formula & space group & method & mixing enthalpy with respect to Imma ScLiHfSe$_{4}$ and Imma ScAgHfSe$_{4}$ [meV per atom] \\
\hline
orthorhombic Hf$_{2}$AgLiSc$_{2}$Se$_{8}$ & Imm2 & hybrid DFT (HSE06) & 1.285 \\